DFT results

| Compound | Symmetry | Case | Functional | Result |
|---|---|---|---|---|
| Mg3MnO8B2 | C2/m | (11-1) surface, outermost layer O, subsurface O and O | r²SCAN+U | outer atoms move out from slab middle (O) 0.02 Å |
| NdSO5H | P2_1/c | Nd vacancy defect (Vac_Nd), growth conditions most conducive to defect formation | r²SCAN with HSE06 band edges | formation energy with Fermi level in mid gap 1.36 eV |
| CuSO3 | C2/m | - | HSE06 | computed layer band gap 2.84 eV |
| monoclinic ZrO2 | - | Si–N complex (Si_Zr–N_O) | PBE0 | transition level above valence band (+3/+2) 2.52 eV; transition level above valence band (+2/-1) 2.64 eV |